Within PET-MAD-S 1.6 (machine-learned potential), RaCd$_2$As$_2$ [P-3m1] is found to have an elastic stiffness constant C$_{44}$ of 7.89 GPa, a Hill-averaged Poisson ratio of 0.355, a longitudinal sound velocity v$_l$ (polycrystalline) of 3.059 km/s, a polycrystalline shear wave velocity of 1.451 km/s and a Debye temperature Θ$_D$ from the average sound velocity of 157.9 K.
Ni$_2$AuIn [P4/mmm] was studied in PET-OMat-S (machine-learned potential), where its elastic stiffness constant C$_{44}$ equals 79.47 GPa, its Hill-averaged Poisson ratio equals 0.329, its longitudinal sound velocity v$_l$ (polycrystalline) equals 4.235 km/s, its polycrystalline shear wave velocity equals 2.140 km/s and its Debye temperature Θ$_D$ from the average sound velocity equals 291.0 K.